DFT results

compound & system & theory & remark & oxygen-17 quadrupolar coupling C_Q [MHz] \\
\hline
low-density a-InGaZnO$_4$ model with ρ = 5.53 g·cm⁻³ & O atom (bonded to 1 In, 1 Ga and 2 Zn; 2.64 Å from the defect) at an O vacancy holding two H (charge +2; as one H on metal and a hydroxyl; the missing O was bonded to 2 In and 1 Zn; nearest metals In at 2.1 Å, In at 2.1 Å, Zn at 2.6 Å, Zn at 3.6 Å and Zn at 3.6 Å) & LAK on r2SCAN geometries & such values missed their lab check; a learned potential made the glass & 2.39 \\